Q: What does GGA-PBEsol give for Si hopping between interstitial positions in ferroelectric orthorhombic hafnium dioxide (path: the lowest for long-range travel along one line, charge 0) (remark: a rival form or path lies close; not checked against measurements)?
A: The migration volume (positive if pressure raises the barrier) is 10.4 Å³, the slope of the migration barrier with tensile biaxial strain in the (001) plane is -100 meV/% and the slope of the migration barrier with tensile strain under uniaxial stress along [100] is 13 meV/%.